First-principles data

[DFT-r2SCAN] CuCo5 (Amm2): formation energy = 0.1 eV per atom
[r²SCAN + SOC] Ru5CrHf6 (Immm): orbital moments (spins along c, Cr) = -0.087 μB, orbital moments (spins along b, Cr) = -0.095 μB
[DFT-r2SCAN] RuPu3Ca4N8 (R-3m): sizes of spin moments (with spin-orbit coupling, Pu) = 3.20 μB, sizes of spin moments (with spin-orbit coupling, Ru) = 0.32 μB, sizes of spin moments (with spin-orbit coupling, N) = 0.15 μB, net spin moment (with spin-orbit coupling) = 9.58 μB per formula unit
[r²SCAN+U] Fr2CeAgCl6 (Fm-3m): net magnetic moment = 0.1 μB per atom